First-principles data

NbPtAg₄ [P2/m] by LDA (VWN) => calculated band-gap energy 0.0 eV